## Sb2S3(101) (Pnma) with a Co2Si(100) (Pnma) overlayer
r²SCAN+rVV10 results
remark: this method failed a lab check: work of separation
ideal work of separation (W_sep): 2.57 J m-2

## Ta2Ni(211) (I4/mcm) with a TaNi2(112) (I4/mmm) overlayer
r²SCAN+rVV10 results
ideal work of separation (W_sep): 5.25 J m-2
shortest interfacial contact distance: 2.32 Å
work function of the film minus that of the substrate: 0.00 eV

## AlInP2(100) (P-4m2) [zincblende (110)] with a Ti(10-11) (P6_3/mmc) overlayer
r²SCAN+rVV10 results
remark: this method failed a lab check: work of separation
ideal work of separation (W_sep): 2.82 J m-2

## YOF(0001) (R-3m) with a La2O3(0001) (P-3m1) overlayer
r²SCAN+rVV10 results
ideal work of separation (W_sep): 1.32 J m-2
shortest interfacial contact distance: 2.43 Å
potential step due to the interface dipole: -1.06 eV